{"compound": "Cu2 Ir2 Zn5", "space_group": "P1̄", "method": "r2SCAN", "permittivity at 633 nm (ε1)": -0.70, "permittivity at 633 nm (ε2)": 23}
{"compound": "Co1 Ga6 Ni2", "space_group": "P3̄m1", "method": "r2SCAN", "formation energy [eV/atom]": -0.23}
{"compound": "Mo1 O11 P3 Pb2", "space_group": "P2₁/c", "method": "r²SCAN+U", "energy above hull [meV/atom]": 0.0, "density [g/cm³]": 5.61, "formation energy with spin-orbit coupling [eV/atom]": -2.245}
{"compound": "Cr1 Fe1 Ni1 O4", "space_group": "P2₁", "method": "r²SCAN+U", "mean Bader basin volume (Ni) [Å³]": 11.0, "mean Bader basin volume (Fe) [Å³]": 7.5, "mean Bader basin volume (Cr) [Å³]": 7.6, "mean Bader basin volume (O) [Å³]": 11.9}
{"compound": "In4Se3S", "space_group": "Pmn21", "method": "r²SCAN+rVV10", "mean Bader basin volume (In) [Å³]": 28.4, "mean Bader basin volume (Se) [Å³]": 35.3, "mean Bader basin volume (S) [Å³]": 34.2}
{"compound": "Pd1 Pt3 Zn7", "space_group": "Cmcm", "method": "r2SCAN", "absorption of a small sphere in water (400 to 700 nm) [μm²/μm³]": 22, "absorption of a small sphere in water (700 to 1350 nm) [μm²/μm³]": 5.5}
{"compound": "Sr3NiGa2", "space_group": "Pnma", "method": "r2SCAN", "resistivity times mean free path along worst axis [×10⁻¹⁶ Ω m²]": 67.8}
{"compound": "Ca3 Cu8 Zn1", "space_group": "R3m", "method": "r2SCAN", "states at the Fermi level [per eV per atom]": 0.45}
{"compound": "Ag1 La2 Y2", "space_group": "I4/mmm", "method": "r2SCAN", "volume [Å³/atom]": 31.2}
{"compound": "I4 Tl1 V1", "space_group": "P1̄", "method": "r²SCAN+U+rVV10", "field gradient Vzz (Tl) [×10²¹ V/m²]": -10.4, "field gradient's asymmetry (Tl)": 0.28, "field gradient Vzz (V) [×10²¹ V/m²]": -5.74, "field gradient's asymmetry (V)": 0.47, "quadrupole coupling size (V) [MHz]": 7.22, "highest NQR line (V) [MHz]": 1.51}
{"compound": "Al1 Nb1 Pd2", "space_group": "P4/mmm", "method": "r2SCAN", "volume [Å³/atom]": 15.1}
{"compound": "Ni4ZnSb", "space_group": "C2/m", "method": "r2SCAN", "interband ε2 (0.5 eV)": 73, "interband ε2 (0.75 eV)": 38, "interband ε2 (1 eV)": 26, "interband ε2 (1.25 eV)": 21, "interband ε2 (1.5 eV)": 17, "interband ε2 (2 eV)": 12}